Relaxed structures from a DFT study of a Ga vacancy near the interface of SiO2 on GaN(1-100)

They can include metastable forms and reference structures, such as a clean host or a free molecule. Learned potentials proposed many of the starting structures, and made any amorphous part.

A periodic cell (Ga79H4N80O70Si35, charge +2, net moment 1 μB), relaxed in r2SCAN:
268
Lattice="12.7344 0 0 0 10.3688 0 -0.7418 0.9081 25.2844" pbc="T T T"
Ga 10.606 2.735 0.317
N 10.892 4.638 0.373
N 10.664 9.81 0.529
Ga 1.607 2.931 0.556
N 1.406 4.833 0.633
N 4.579 4.909 0.638
Ga 10.894 7.974 0.613
N 1.372 10.352 0.643
N 7.712 4.623 0.681
Ga 7.749 8.052 0.662
Ga 1.31 8.203 0.66
Ga 4.674 2.968 0.799
Ga 4.544 8.105 0.773
N 4.615 10.063 0.81
Ga 7.717 2.718 0.943
N 7.682 10.019 0.857
Ga 12.462 5.436 1.42
Ga 9.322 5.364 1.533
N 0.439 0.584 1.559
N 0.269 1.839 1.571
Ga 6.187 5.479 1.646
Ga 2.977 5.581 1.578
N 9.33 7.285 1.621
N 12.52 7.421 1.611
Ga 9.386 0.176 1.667
Ga 3.079 0.389 1.719
N 9.434 2.144 1.693
N 3.062 2.316 1.668
N 6.154 7.417 1.664
N 2.882 7.532 1.655
Ga 6.171 0.282 1.817
N 6.131 2.223 1.841
N 12.515 4.727 3.287
Ga 12.549 2.766 3.436
N 9.355 4.758 3.403
N 2.98 4.861 3.409
Ga 9.344 7.951 3.444
Ga 9.387 2.816 3.49
Ga 3.013 2.913 3.497
N 6.163 4.824 3.481
Ga 12.515 7.855 3.457
Ga 6.167 8.016 3.511
Ga 2.954 8.055 3.5
N 9.383 9.917 3.501
N 2.959 10.021 3.491
Ga 6.174 2.877 3.612
N 6.159 9.967 3.592
Ga 1.367 5.41 4.335
Ga 10.943 5.369 4.338
N 10.993 2.143 4.376
N 1.397 2.215 4.379
N 7.806 2.187 4.429
Ga 7.776 5.428 4.393
Ga 4.566 5.471 4.403
N 10.946 7.343 4.401
N 1.363 7.393 4.415
N 4.542 7.416 4.413
N 7.766 7.372 4.412
Ga 7.78 0.23 4.45
Ga 10.894 0.213 4.464
Ga 1.458 0.294 4.481
Ga 4.577 0.274 4.475
N 4.554 2.225 4.451
N 1.371 4.796 6.176
N 4.567 4.806 6.225
N 7.771 4.782 6.22
N 10.95 4.769 6.182
N 1.381 9.964 6.245
Ga 1.38 2.849 6.255
Ga 7.782 2.831 6.269
Ga 10.957 2.82 6.253
Ga 4.57 2.855 6.284
Ga 1.378 8.005 6.282
Ga 4.557 8.023 6.275
Ga 7.764 8.006 6.263
Ga 10.957 7.983 6.266
N 10.959 9.94 6.253
N 4.554 9.976 6.269
N 7.77 9.96 6.264
N 2.966 2.197 7.144
Ga 2.967 5.436 7.147
N -0.2 2.183 7.15
N 6.178 2.195 7.152
N 9.373 2.183 7.169
Ga -0.21 5.418 7.159
Ga 6.175 5.428 7.158
Ga 9.36 5.41 7.16
N -0.193 7.369 7.207
N 2.963 7.386 7.199
N 6.155 7.379 7.162
N 9.367 7.36 7.157
Ga -0.199 10.601 7.196
Ga 2.982 10.616 7.204
Ga 6.165 10.608 7.175
Ga 9.35 10.599 7.19
Ga -0.217 2.827 9.002
Ga 2.97 2.835 8.987
Ga 6.176 2.836 9
Ga 9.352 2.826 9.033
N -0.214 4.781 8.983
N 2.959 4.79 8.963
N 6.176 4.787 8.982
N 9.362 4.774 8.988
Ga 6.149 8.01 9.019
Ga 9.375 8.002 9.006
N -0.197 9.954 9.001
N 2.964 9.962 9.002
N 6.153 9.96 8.982
N 9.36 9.959 8.996
Ga -0.172 8.005 9.084
Ga 2.963 8.017 9.079
N 1.378 2.167 9.859
N 4.575 2.178 9.86
N 7.751 2.201 9.945
N 10.941 2.187 9.94
Ga 1.376 5.447 9.92
Ga 4.566 5.435 9.883
Ga 7.774 5.397 9.941
N 7.769 7.349 9.86
Ga 4.563 10.587 9.929
Ga 7.741 10.615 9.894
Ga 10.951 10.598 9.932
Ga 10.936 5.401 9.961
N 4.558 7.384 9.98
N 10.958 7.355 9.953
Ga 1.387 10.573 9.962
N 1.407 7.391 10.081
Ga 1.382 2.859 11.649
Ga 4.557 2.837 11.672
N 1.365 4.821 11.718
N 4.563 4.793 11.675
Ga 7.777 8.023 11.657
N 4.537 9.949 11.735
N 10.952 9.94 11.734
N 7.727 9.968 11.68
Ga 7.718 2.824 11.823
Ga 10.947 2.837 11.793
N 7.788 4.764 11.787
N 10.913 4.782 11.798
Ga 10.963 7.99 11.79
N 1.391 9.921 11.771
Ga 4.578 8.015 11.864
Ga 1.42 8.003 12.045
N 2.956 2.215 12.52
N -0.158 2.134 12.612
N 9.341 2.135 12.646
N 6.253 7.323 12.613
Ga 9.33 10.571 12.613
N 6.094 2.131 12.714
Ga 2.988 5.406 12.664
Ga 6.151 5.371 12.655
N 9.324 7.405 12.651
Ga -0.199 10.536 12.711
Ga 6.14 10.537 12.683
Ga 2.967 10.606 12.737
Ga -0.21 5.356 12.762
Ga 9.343 5.426 12.809
N -0.238 7.308 12.912
N 3.101 7.361 13.113
H 9.367 2.418 13.629
Si 2.898 2.854 14.17
O 2.884 4.441 14.159
O 5.991 4.402 14.178
O 6.098 9.523 14.197
O 9.166 9.755 14.201
H 2.896 10.261 14.209
Si 0.039 2.744 14.253
Si 5.761 2.83 14.326
O -0.192 4.326 14.257
Si 6.375 7.95 14.269
Si 9.221 8.159 14.268
O -0.224 9.598 14.276
Si 12.155 8.059 14.527
O 9.449 4.979 14.565
O 1.512 2.284 14.783
O 4.279 2.341 14.818
O 5.208 7.062 14.949
Si 3.632 7.474 14.911
O 7.832 7.574 14.895
O 10.61 7.724 14.942
O 11.656 1.895 15.049
O 6.687 2.138 15.412
O 3.689 8.911 15.702
O 0.176 7.371 15.765
O 2.847 6.44 15.864
Si 9.355 4.678 16.145
O 7.895 4.12 16.526
Si 11.364 2.263 16.594
O 10.374 3.505 16.584
Si 7.258 2.683 16.819
O 8.218 1.447 17.137
O 9.639 5.867 17.195
O 0.026 2.693 17.271
Si 3.898 9.165 17.31
O 10.765 1.002 17.401
Si 0.099 7.591 17.385
Si 2.78 6.416 17.498
O 0.409 9.168 17.576
O 2.801 10.299 17.685
O 6.256 2.937 18.046
O 1.238 6.588 17.957
O 3.627 7.709 17.992
O 5.295 9.635 18.01
Si 9.345 1.062 18.18
O 3.414 5.093 18.172
O 11.467 7.317 18.181
Si 1.435 9.989 18.5
Si 10.107 6.543 18.576
Si 0.418 2.497 18.824
O 9.03 10.018 18.814
O 0.801 0.959 19.101
O 1.628 3.462 19.141
O 8.895 7.489 19.072
O 9.389 2.247 19.29
O 4.14 2.82 19.433
Si 3.086 4.031 19.358
Si 5.729 2.568 19.517
Si 5.639 9.863 19.605
O 1.821 8.999 19.7
O 11.928 2.929 19.769
Si 8.542 8.867 19.81
O 6.057 1.034 19.858
O 10.422 5.606 19.891
O 6.937 8.979 20.06
Si 10.554 2.397 20.402
O 4.314 9.587 20.525
O 6.391 3.456 20.718
O 3.094 4.719 20.817
Si 2.908 8.839 20.859
O 10.821 0.914 20.958
O 3.263 7.295 21.042
O 8.147 5.392 21.138
O 5.453 5.862 21.221
O 9.459 9.001 21.168
Si 9.74 5.089 21.267
O 10.033 3.506 21.456
Si 6.676 4.83 21.506
Si 3.857 5.914 21.539
Si 10.698 9.882 21.739
O -0.623 9.055 21.759
O 2.077 9.336 22.159
O 10.34 5.755 22.67
Si 0.589 9.458 22.777
O 6.706 4.726 23.146
O 3.504 5.779 23.138
O 0.252 11.054 23.092
O 10.486 10.312 23.276
O 8.156 11.113 23.666
O 2.576 1.003 23.895
O 5.4 11.152 23.863
O 8.293 6.653 23.967
Si 9.897 6.462 24.051
O 5.645 6.879 24.143
Si 9.696 0.937 24.23
Si 1.065 1.523 24.154
O 0.828 3.093 24.207
Si 6.906 5.896 24.225
O 0.566 8.691 24.204
O 10.166 2.517 24.272
Si 4.051 6.667 24.351
O 10.567 7.843 24.431
H 7.086 8.767 24.44
Si 6.863 1.215 24.487
Si 4.022 1.383 24.49
O 4.088 2.976 24.542
O 3.46 8.138 24.504
O 7.024 2.79 24.654
H 0.687 6.095 24.954

A periodic cell (Ga79H4N80O70Si35, charge +1, net moment 2 μB), relaxed in r2SCAN:
268
Lattice="12.7344 0 0 0 10.3688 0 -0.7418 0.9081 25.2844" pbc="T T T"
N 10.907 4.669 0.402
N 10.47 9.742 0.448
Ga 10.805 2.716 0.473
Ga 1.611 2.91 0.54
N 1.591 10.079 0.502
N 1.396 4.814 0.639
N 4.575 4.881 0.629
Ga 10.93 7.899 0.634
Ga 1.369 8.175 0.6
N 7.713 4.623 0.689
Ga 7.737 8.03 0.665
Ga 4.645 2.932 0.816
Ga 4.534 8.109 0.779
N 7.686 10.006 0.844
N 4.617 10.062 0.782
Ga 7.732 2.72 0.946
N 12.567 2.125 1.53
Ga 9.332 5.355 1.541
Ga 12.483 5.474 1.465
Ga 2.982 5.549 1.592
Ga 6.174 5.465 1.645
N 9.335 7.296 1.622
N 12.537 7.461 1.623
Ga 9.318 0.231 1.724
Ga 2.954 0.311 1.661
N 12.673 0.925 1.742
N 9.432 2.16 1.714
N 3.006 2.279 1.666
N 6.157 7.405 1.663
N 2.904 7.473 1.664
Ga 6.137 0.277 1.805
N 6.134 2.218 1.837
N 12.511 4.815 3.334
N 2.966 4.835 3.422
N 9.361 4.768 3.413
Ga 9.396 2.817 3.521
Ga 2.976 2.877 3.495
N 6.158 4.816 3.482
Ga 6.16 8.018 3.509
Ga 9.352 7.974 3.457
Ga 2.941 8.058 3.491
Ga 12.52 8.084 3.48
N 9.411 9.936 3.513
N 2.915 10.017 3.485
Ga 6.164 2.865 3.611
Ga 12.544 2.917 3.579
N 6.153 9.969 3.586
Ga 1.372 5.467 4.347
Ga 1.274 0.211 4.384
Ga 7.79 0.231 4.448
Ga 4.526 0.262 4.446
N 10.998 2.147 4.393
N 1.368 2.189 4.377
N 4.539 2.217 4.441
N 7.799 2.189 4.434
Ga 7.771 5.43 4.388
Ga 10.935 5.439 4.354
Ga 4.553 5.461 4.396
N 1.354 7.414 4.418
N 4.538 7.408 4.41
N 7.766 7.377 4.407
N 10.953 7.382 4.401
Ga 11.08 10.523 4.389
Ga 1.378 2.832 6.244
N 1.366 4.791 6.178
N 4.562 4.802 6.225
N 7.766 4.786 6.22
N 10.943 4.774 6.186
N 1.373 9.976 6.236
N 10.952 9.958 6.247
Ga 4.56 2.849 6.269
Ga 7.773 2.834 6.268
Ga 10.944 2.815 6.253
Ga 1.375 8.024 6.275
Ga 4.549 8.024 6.263
Ga 7.76 8.009 6.257
Ga 10.954 8.008 6.263
N 4.547 9.974 6.256
N 7.764 9.96 6.262
N 2.963 2.197 7.143
N 6.168 2.196 7.15
Ga 2.958 5.434 7.141
Ga 6.168 5.43 7.15
N -0.207 2.187 7.155
N 9.36 2.188 7.175
Ga 9.357 5.415 7.156
Ga 12.521 5.421 7.152
N -0.197 7.371 7.208
N 2.959 7.385 7.199
N 6.15 7.379 7.158
N 9.363 7.365 7.157
Ga -0.203 10.598 7.185
Ga 2.96 10.611 7.17
Ga 6.153 10.607 7.156
Ga 9.36 10.601 7.164
Ga -0.222 2.829 8.993
Ga 2.966 2.834 8.975
Ga 6.169 2.836 8.99
Ga 9.345 2.828 9.027
N -0.219 4.785 8.985
N 2.955 4.79 8.964
N 6.171 4.789 8.981
N 9.356 4.777 8.989
Ga 6.144 8.012 9.007
Ga 9.37 8.009 8.996
N -0.203 9.956 9.004
N 2.96 9.966 8.99
N 6.147 9.962 8.973
N 9.353 9.965 8.989
Ga -0.177 8.008 9.073
Ga 2.959 8.021 9.066
N 1.374 2.169 9.856
N 4.57 2.179 9.858
N 7.742 2.204 9.945
N 10.935 2.19 9.938
Ga 1.372 5.449 9.912
Ga 4.56 5.436 9.876
Ga 7.768 5.4 9.934
N 7.763 7.352 9.858
Ga 1.384 10.573 9.949
Ga 4.555 10.587 9.912
Ga 7.737 10.617 9.879
Ga 10.945 10.599 9.921
Ga 10.931 5.405 9.954
N 4.553 7.385 9.978
N 10.952 7.358 9.952
N 1.404 7.392 10.081
Ga 1.379 2.86 11.639
Ga 7.772 8.025 11.649
Ga 4.554 2.838 11.664
N 1.36 4.822 11.716
N 4.561 4.795 11.673
N 10.947 9.942 11.731
N 4.533 9.95 11.727
N 7.722 9.971 11.673
Ga 7.713 2.825 11.815
Ga 10.942 2.838 11.783
N 7.785 4.766 11.787
N 10.908 4.785 11.798
Ga 10.958 7.993 11.782
N 1.388 9.922 11.766
Ga 4.574 8.016 11.853
Ga 1.414 8.003 12.031
N 2.952 2.217 12.516
N -0.161 2.135 12.606
N 9.336 2.138 12.642
N 6.249 7.325 12.611
N 9.319 7.409 12.65
Ga 9.324 10.573 12.602
N 6.09 2.131 12.715
Ga 2.984 5.405 12.655
Ga 6.147 5.371 12.651
Ga -0.202 10.534 12.703
Ga 6.135 10.537 12.672
Ga 2.964 10.606 12.727
Ga -0.215 5.356 12.756
Ga 9.34 5.428 12.804
N -0.242 7.308 12.912
N 3.099 7.359 13.112
H 9.363 2.418 13.626
Si 0.036 2.744 14.242
Si 2.894 2.854 14.162
O 2.879 4.442 14.155
O 5.99 4.402 14.178
O 6.093 9.526 14.192
O 9.161 9.761 14.195
H 2.896 10.27 14.202
Si 5.756 2.83 14.323
O -0.198 4.324 14.254
Si 6.371 7.953 14.262
Si 9.217 8.165 14.262
O -0.223 9.598 14.274
Si 12.151 8.059 14.524
O 9.452 4.994 14.569
O 1.508 2.285 14.777
O 4.273 2.345 14.817
O 5.208 7.064 14.949
Si 3.63 7.467 14.902
O 7.828 7.582 14.893
O 10.604 7.733 14.943
O 11.653 1.891 15.038
O 6.674 2.137 15.419
O 3.683 8.906 15.691
O 0.165 7.367 15.767
O 2.851 6.434 15.864
Si 9.355 4.677 16.144
O 7.891 4.123 16.518
Si 11.366 2.261 16.582
O 10.362 3.491 16.576
Si 7.27 2.679 16.815
O 8.254 1.453 17.106
O 0.031 2.71 17.243
O 9.647 5.847 17.214
Si 3.892 9.164 17.296
O 10.787 0.999 17.405
Si 0.096 7.581 17.387
Si 2.784 6.412 17.498
O 0.4 9.16 17.577
O 2.793 10.298 17.665
O 1.24 6.581 17.954
O 3.621 7.713 17.983
O 5.286 9.63 18.005
O 6.299 2.913 18.067
Si 9.357 1.042 18.167
O 3.425 5.099 18.184
O 11.474 7.293 18.2
Si 1.431 9.992 18.488
Si 10.116 6.514 18.6
Si 0.424 2.509 18.796
O 9.017 9.983 18.761
O 0.8 0.971 19.067
O 1.63 3.475 19.121
O 8.905 7.461 19.094
O 9.389 2.199 19.305
Si 3.102 4.008 19.348
O 4.139 2.781 19.368
Si 5.725 2.537 19.518
Si 5.627 9.832 19.606
O 11.925 2.942 19.727
O 1.814 9.019 19.696
Si 8.542 8.857 19.795
O 6.039 1.002 19.869
O 10.425 5.573 19.914
O 6.936 8.957 20.041
Si 10.583 2.364 20.387
O 4.312 9.53 20.527
O 6.359 3.422 20.733
O 3.149 4.636 20.832
Si 2.905 8.762 20.836
O 10.907 0.875 20.901
O 3.265 7.206 20.887
O 9.45 9.031 21.148
O 8.157 5.316 21.156
O 5.474 5.848 21.214
Si 9.755 5.042 21.294
O 10.066 3.454 21.464
Si 6.671 4.793 21.523
Si 3.872 5.882 21.515
Si 10.731 9.86 21.711
O 12.084 8.954 21.755
O 2.076 9.13 22.17
O 10.349 5.711 22.693
Si 0.586 9.288 22.788
O 3.493 5.814 23.106
O 0.306 10.882 23.081
O 6.675 4.693 23.157
O 10.482 10.361 23.228
O 8.11 11.1 23.607
O 2.646 1.037 23.718
O 5.407 11.154 23.838
O 8.286 6.6 23.943
Si 9.636 0.987 24.114
Si 9.891 6.435 24.07
O 5.643 6.857 24.137
Si 1.101 1.317 24.209
Si 6.897 5.867 24.233
O 0.526 8.451 24.174
O 10.132 2.501 24.338
O 0.732 2.895 24.307
Si 4.046 6.659 24.352
O 10.498 7.867 24.38
H 7.109 8.748 24.443
Si 6.841 1.218 24.479
Si 4.016 1.379 24.459
O 4.108 2.974 24.549
O 3.476 8.135 24.506
O 7.046 2.778 24.662
H 0.667 6.122 24.977

A periodic cell (Ga79H4N80O70Si35, charge -3), relaxed in r2SCAN:
268
Lattice="12.7344 0 0 0 10.3688 0 -0.7418 0.9081 25.2844" pbc="T T T"
N 10.864 4.698 0.398
N 10.627 9.783 0.524
N 1.689 9.957 0.46
Ga 10.963 2.635 0.609
N 1.435 4.751 0.638
N 4.583 4.841 0.625
Ga 10.948 7.965 0.645
Ga 1.344 8.118 0.611
Ga 1.372 2.734 0.657
N 7.71 4.603 0.695
Ga 7.77 8.034 0.696
Ga 4.585 2.874 0.808
Ga 4.52 8.094 0.794
N 4.642 10.036 0.78
N 7.688 9.992 0.869
Ga 7.754 2.681 0.957
Ga 9.358 5.347 1.541
Ga 12.497 5.349 1.464
N 12.526 2.427 1.573
Ga 6.174 5.436 1.644
Ga 2.953 5.486 1.583
N 9.33 7.277 1.649
N 12.541 7.336 1.592
Ga 9.402 0.178 1.693
Ga 2.939 0.271 1.651
N 9.404 2.134 1.74
N 2.992 2.231 1.682
N 2.923 7.414 1.678
N 6.154 7.378 1.672
Ga 6.151 0.266 1.796
N 6.119 2.209 1.839
Ga 12.518 2.797 3.373
N 2.977 4.802 3.442
N 9.348 4.754 3.432
N 12.512 4.8 3.404
Ga 12.528 8.036 3.407
Ga 2.954 2.844 3.481
Ga 9.391 2.8 3.512
N 6.155 4.804 3.497
Ga 2.932 8.031 3.485
Ga 6.158 8.003 3.501
Ga 9.359 7.966 3.454
N 9.344 9.92 3.534
N 2.974 9.984 3.498
Ga 6.152 2.85 3.6
N 12.527 9.885 3.636
N 6.149 9.952 3.597
Ga 1.331 0.236 4.348
Ga 1.352 5.432 4.332
Ga 10.952 5.417 4.34
Ga 4.533 0.249 4.429
Ga 7.776 0.224 4.427
Ga 10.985 0.207 4.366
N 1.368 2.202 4.397
N 10.962 2.174 4.432
Ga 4.542 5.448 4.381
Ga 7.778 5.423 4.372
N 10.937 7.347 4.41
N 1.377 7.363 4.429
N 4.546 7.391 4.432
N 7.753 7.365 4.429
N 4.541 2.205 4.465
N 7.773 2.185 4.461
Ga 1.364 2.832 6.2
Ga 10.944 2.825 6.222
N 1.37 4.789 6.218
N 4.56 4.803 6.248
N 7.76 4.79 6.242
N 10.934 4.782 6.226
Ga 1.37 8.039 6.223
Ga 7.758 8.016 6.242
Ga 10.954 8.027 6.208
Ga 4.551 2.848 6.259
Ga 7.769 2.835 6.259
Ga 4.544 8.026 6.25
N 1.399 9.982 6.271
N 4.552 9.976 6.28
N 7.751 9.967 6.285
N 10.918 9.969 6.285
Ga 2.949 5.442 7.127
Ga 6.164 5.437 7.136
Ga 9.359 5.429 7.141
Ga 12.519 5.434 7.13
Ga -0.206 10.6 7.134
Ga 6.15 10.616 7.147
N 2.958 2.206 7.163
N 6.162 2.205 7.177
N 9.349 2.201 7.202
N 12.521 2.192 7.169
N -0.198 7.385 7.21
N 2.956 7.391 7.216
N 6.146 7.386 7.181
N 9.36 7.378 7.17
Ga 2.958 10.619 7.164
Ga 9.351 10.613 7.162
Ga -0.224 2.843 8.966
Ga 9.341 2.846 9.014
Ga 2.96 2.85 8.959
Ga 6.165 2.852 8.984
N -0.221 4.801 9.004
N 2.956 4.807 8.987
N 6.169 4.806 9.002
N 9.349 4.796 9.012
Ga -0.184 8.029 9.036
Ga 2.957 8.037 9.045
Ga 6.142 8.029 8.996
Ga 9.366 8.029 8.975
N -0.207 9.975 9.009
N 2.966 9.981 9.019
N 6.143 9.979 8.998
N 9.339 9.982 9.021
N 1.37 2.189 9.868
N 4.567 2.199 9.877
Ga 7.766 5.42 9.927
Ga 10.93 5.425 9.94
Ga 1.367 5.467 9.9
Ga 4.557 5.455 9.869
N 7.761 7.372 9.874
Ga 1.378 10.591 9.927
Ga 4.553 10.607 9.911
Ga 7.732 10.637 9.879
Ga 10.944 10.619 9.902
N 7.737 2.225 9.967
N 10.932 2.211 9.951
N 4.549 7.403 9.995
N 10.951 7.378 9.959
N 1.4 7.41 10.089
Ga 1.375 2.884 11.629
Ga 7.77 8.05 11.644
Ga 4.55 2.863 11.658
N 1.358 4.847 11.726
N 4.561 4.82 11.688
N 4.532 9.975 11.747
N 7.716 9.995 11.693
N 10.945 9.967 11.737
Ga 7.713 2.849 11.81
Ga 10.938 2.861 11.769
N 7.784 4.792 11.808
N 10.905 4.809 11.81
Ga 4.573 8.039 11.841
Ga 10.953 8.019 11.764
N 1.385 9.947 11.771
Ga 1.405 8.025 11.997
N 2.948 2.244 12.526
N -0.164 2.161 12.616
N 6.249 7.352 12.626
Ga 9.323 10.598 12.595
N 6.086 2.158 12.731
N 9.336 2.164 12.653
Ga -0.217 5.38 12.749
Ga 2.98 5.428 12.65
Ga 6.146 5.394 12.652
N 9.319 7.436 12.66
Ga -0.204 10.557 12.692
Ga 2.957 10.628 12.721
Ga 6.131 10.562 12.676
Ga 9.342 5.452 12.806
N -0.245 7.335 12.916
N 3.103 7.381 13.121
H 9.366 2.441 13.636
Si 0.033 2.772 14.242
Si 2.891 2.881 14.161
O 5.987 4.431 14.195
O 2.881 4.468 14.161
O 6.097 9.556 14.211
O 9.166 9.791 14.201
H 2.882 10.315 14.204
Si 5.752 2.857 14.326
O -0.197 4.354 14.263
Si 6.373 7.982 14.266
Si 9.219 8.195 14.26
O -0.228 9.63 14.281
Si 12.15 8.088 14.515
O 9.467 5.043 14.591
O 1.505 2.319 14.789
O 4.268 2.378 14.832
Si 3.63 7.488 14.889
O 7.831 7.617 14.905
O 5.213 7.097 14.969
O 10.604 7.768 14.954
O 11.65 1.926 15.051
O 6.67 2.163 15.426
O 3.673 8.926 15.685
O 0.164 7.395 15.764
O 2.851 6.455 15.855
Si 9.369 4.715 16.161
O 7.905 4.144 16.514
Si 11.374 2.29 16.597
O 10.389 3.539 16.598
Si 7.281 2.703 16.815
O 8.278 1.488 17.1
O 0.048 2.715 17.25
O 9.634 5.878 17.246
Si 3.893 9.177 17.29
O 10.787 1.029 17.414
Si 0.094 7.605 17.384
Si 2.785 6.425 17.488
O 0.401 9.183 17.576
O 2.794 10.31 17.656
O 1.242 6.601 17.941
O 3.631 7.72 17.965
O 5.287 9.637 17.997
O 6.309 2.933 18.063
Si 9.36 1.077 18.189
O 3.419 5.104 18.162
O 11.478 7.307 18.195
Si 1.44 10 18.497
Si 10.118 6.541 18.638
Si 0.43 2.519 18.81
O 8.991 10.02 18.763
O 0.822 0.984 19.072
O 1.637 3.49 19.113
O 8.922 7.513 19.109
O 9.393 2.245 19.307
O 4.143 2.791 19.33
Si 3.11 4.022 19.346
Si 5.729 2.552 19.518
Si 5.619 9.838 19.609
O 11.924 2.957 19.717
O 1.834 9.005 19.672
O 6.033 1.011 19.838
Si 8.55 8.901 19.832
O 10.433 5.606 19.936
O 6.932 8.971 20.034
Si 10.588 2.38 20.412
O 4.298 9.539 20.509
O 6.362 3.426 20.719
O 10.912 0.873 20.846
O 3.167 4.643 20.819
O 3.316 7.191 20.816
Si 2.904 8.736 20.842
O 8.165 5.301 21.127
O 5.489 5.833 21.194
O 9.437 9.093 21.172
Si 9.767 5.073 21.344
O 10.094 3.484 21.464
Si 6.688 4.786 21.545
Si 3.894 5.887 21.526
O 12.062 8.97 21.748
Si 10.731 9.911 21.774
O 2.051 9.037 22.151
O 10.352 5.761 22.7
Si 0.569 9.255 22.814
O 6.674 4.658 23.149
O 3.474 5.831 23.085
O 0.374 10.853 23.055
O 10.521 10.484 23.233
O 2.72 0.963 23.652
O 8.156 11.097 23.657
O 5.443 11.104 23.823
O 8.259 6.557 23.881
Si 9.867 6.46 24.122
O 5.629 6.794 24.097
Si 1.179 1.254 24.23
O 0.503 8.381 24.154
Si 9.683 1.008 24.276
O 10.004 2.593 24.337
O 0.88 2.836 24.319
Si 6.896 5.829 24.257
O 10.4 7.934 24.336
Si 4.04 6.629 24.378
Si 6.87 1.181 24.504
Si 4.05 1.329 24.451
O 4.119 2.929 24.539
O 3.494 8.114 24.505
H 7.064 8.688 24.478
O 6.949 2.756 24.667
H 0.721 6.061 24.981
